Simulation summary

Sn-containing OFF-type silica (4 Ge atoms) by r2SCAN-D4 -> H<sub>2</sub>O binding strength 78.2 kJ/mol, density ρ 1.92 g/cm³, PLD 6.0 Å